Q: What does EAM (force field) give for TaMo$_{6}$ [Fmmm, orthorhombic] (uniaxially strained by +1% along [010])?
A: The strain energy per atom is 1.472 meV/atom and the longitudinal stress in uniaxial tension (+) or compression (−) is 2.974 GPa.

Task: estimate the GGA-PBEsol result for InCuSn$_{2}$ [P$\bar{6}$m2, hexagonal].
Answer: heat of formation 0.02 eV per atom

Q: What does MACE-MPA-0 (machine-learned potential) give for Ga$_{2}$AlP$_{3}$ [P3m1, trigonal]?
A: The volume is 20.9 Å^3/atom.

Q: What does r²SCAN give for CoNiSi$_{4}$ [P4/mmm, tetragonal]?
A: The heat of formation is -0.43 eV per atom.

Q: What does HSE06@PBE give for wurtzite aluminum monophosphide?
A: The calculated band gap is 2.68 eV.
In experiments on AlP (F-43m), the band gap is 2.45 eV (300 K, indirect).

Q: What does PET-OMat-S (machine-learned potential) give for Co$_{4}$Ni$_{3}$Cu [Pmmm, orthorhombic]?
A: The polycrystalline shear modulus in the Voigt-Reuss-Hill approximation is 83.74 GPa and the aggregate Young's modulus Y (VRH) is 218.9 GPa.

Task: estimate the PBE0@PBE result for Zn$_{3}$S$_{2}$Se [Imm2, orthorhombic] (-3% equibiaxial strain in (010), other strain components zero).
Answer: calculated band gap 3.85 eV

Task: estimate the r²SCAN result for Na$_{2}$PdC$_{2}$ [P$\bar{3}$m1, trigonal] (at 10 GPa).
Answer: volume 14.9 Å^3/atom

Q: What does PBE+D3(BJ) give for Nb$_{2}$S$_{3}$Se [P$\bar{3}$m1, trigonal] (P$\bar{3}$m1 ordering, 20% unlike pairs) (remark: doubtful)?
A: The near-Fermi-level density of states (DOS, window half-width ≈ 0.4 eV) is 0.686 states/eV per atom.

Task: estimate the r²SCAN result for CsNa$_{7}$Mn$_{2}$O$_{6}$ [C2/m, monoclinic].
Answer: magnetization M 0.00 Bohr magnetons per atom

Task: estimate the GGA-PBEsol result for Mg$_{2}$HfTiO$_{6}$ [I4/m, tetragonal].
Answer: ρ 5.515 g/cc, avg. NN distance r$_{NN}$ 2.006 Å, cell parameter a 5.385 Å, unit-cell parameter c 7.704 Å and average distance from the Mg site to its 12 nearest neighbors 2.731 Å

Task: estimate the PBE+D3(BJ) result for copper(II) metasilicate [Pmn2$_{1}$, orthorhombic] (at 1.5 GPa).
Answer: largest Cu–ligand distance in the first coordination shell 1.857 Å and ΔV/V -4.211 %